DFT results

r²SCAN+rVV10 predicts that a surface Ru atom (bonded to 9 Ru, and to 2 C of the adsorbate; 0.1 Å above the adsorbate-free surface's top heavy atom; one of 2 alike) beside intact adsorbed CpH on clean Ru(0001) surface (adsorbed at a surface density of 0.99 × 10¹⁴ per cm²) has a smallest bonded Ru–Ru distance of 2.65 Å, a longest Ru–Ru bond of 2.73 Å, a smallest r(Ru–C) to the adsorbed species of 2.17 Å and a longest Ru–C bond length to the adsorbate of 2.25 Å.